V_O defect in amorphous In-Ga-Zn oxide, In/Ga/Zn = 2/3/1, mean across sites, E_F at CBM, reservoir ½O2 | r2SCAN (remark: a learned potential made the glass; not checked against measurements) | formation energy at charge +2: 3.19 eV
Ta(CO)4 adsorbed on Al-terminated Al3Ta(110) | r²SCAN+rVV10//rev-vdW-DF2 (remark: the same calculation in rev-vdW-DF2 missed its lab check) | formation energy taking Ta(s), CH4(g), H2O(g) and H2(g) as the reference states: 7.15 eV
CCHCHCO adsorbate on Ru(10-11) | RPBE//rev-vdW-DF2 (remark: the same calculation in rev-vdW-DF2 missed its lab check) | formation energy E_f with respect to gaseous CH4, H2O and H2: 4.96 eV
atomic H adsorbed on Ru/Si-terminated CsCl-type RuSi(110) precovered with 1.2 dmbd per nm², 1.7 nm² cell, dmbd: 2,3-dimethylbutadiene | optB88-vdW//rev-vdW-DF2 (remark: the same calculation in rev-vdW-DF2 missed its lab check on clean surfaces) | formation energy relative to H2(g): -0.26 eV
Rh(PF3) adsorbed on Rh(111) already carrying 3.0 PF3 adsorbates per square nanometre, surface cell area 1.01 nm² | RPBE//rev-vdW-DF2 (remark: the same calculation in rev-vdW-DF2 missed its lab check on clean surfaces) | formation energy taking Rh(s), HF(g), PH3(g) and H2(g) as the reference states: -0.68 eV
Mo(CH3NCH2)(N(CH3)2) adsorbate on the Si-terminated (110) surface of Mo3Si | r²SCAN+rVV10//rev-vdW-DF2 (remark: the same calculation in rev-vdW-DF2 missed its lab check) | formation energy taking Mo(s), CH4(g), NH3(g) and H2(g) as the reference states: 3.08 eV
Ta(HCl)(NH)Cl3/ε-TaN(10-11) (N-terminated surface) | rev-vdW-DF2 (remark: this method missed its lab check; some starts fell apart, so it may be short-lived) | formation energy taking Ta(s), HCl(g), NH3(g) and H2(g) as the reference states: -6.96 eV
interstitial F in amorphous InGaZnO4 (cooled at 270 K/ps), at a site where it rests at charge -1 as a fluoride ion, with F bonded to Zn at 2.05 Å, Ga at 2.16 Å, In at 2.25 Å, Fermi level at the conduction band minimum, against ½F2 | HSE06 (remark: a learned potential made the glass; not checked against measurements; one site in one model) | formation energy at charge -1: -3.81 eV
CH3NHCH on Al/Co-terminated CoAl(110) | rev-vdW-DF2 (remark: this method missed its lab check; some starts fell apart, so it may be short-lived) | formation energy E_f with respect to gaseous CH4, NH3 and H2: 1.55 eV
IrF adsorbed on Ir(111) with an C precoverage of 3.9 nm⁻², surface cell area 1.03 nm² | rev-vdW-DF2 (remark: this method missed its lab check on clean surfaces; the search may have missed a lower arrangement of the layer) | formation energy w.r.t. Ir(s) + HF(g) + H2(g): 0.64 eV | change in E_ads with respect to the pristine surface (positive = less strongly bound): -0.06 eV
CH2CC adsorbate on Mo(111) | RPBE//rev-vdW-DF2 (remark: the same calculation in rev-vdW-DF2 missed its lab check) | formation energy with CH4(g) and H2(g) as reference states: 3.13 eV
interstitial H in amorphous In-Zn oxide (In:Zn = 1:5), mean over 17 sites with 3 Zn around the hydroxyl's O, Fermi level at the conduction band minimum, against ½H2 | HSE06 (remark: a learned potential made the glass; not checked against measurements) | formation energy at charge +1: -0.84 eV